BEEF-vdW predicts that a Sb$_{Sn}$ center in SnTiTe$_4$ (I-4) (substitution level 1/5) (remark: doubtful: it includes the strain energy of another functional's geometry) has a substitution energy of 0.6 eV.

SG4 gives a Ge$_{In}$ center in InRh$_4$NbMg$_2$ (P4/mmm) (substitution level 1/4) a substitution energy of -0.2 eV.

r2SCAN meta-GGA predicts that a Mg$_{Si}$ center in NiCoSi (Pnma) (substitution level 1/8) (remark: doubtful: it includes the strain energy of another functional's geometry) has a substitution energy of 0.9 eV.

r2SCAN+rVV10 gives a Pd$_{Rh}$ center in Ga$_2$Rh$_4$FeCr (P4/mmm) (substitution level 1/16) (remark: doubtful: it includes the strain energy of another functional's geometry) a substitution energy of 0.5 eV.

r2SCAN meta-GGA predicts that Sn substituting for Mg in wolframite-type MgMoO4 (P2/c) (1 in 4) has a substitution energy of 4.3 eV.

r2SCAN meta-GGA predicts that Ta substituting for Zr in ZrAg2 (I4/mmm) (1 in 9) has a substitution energy of 1.8 eV.

rMS-RPBEl predicts that P substituting for Bi in LaNiBi (P63/mmc) (1 in 12) (remark: doubtful: it includes the strain energy of another functional's geometry) has a substitution energy of -1.3 eV.

r2SCAN meta-GGA predicts that an Ag$_{Au}$ center (site 6 of 7) in Sn$_6$CuAu$_7$Pd$_2$ (Pm) (substitution level 1/14) has a substitution energy of 0.1 eV.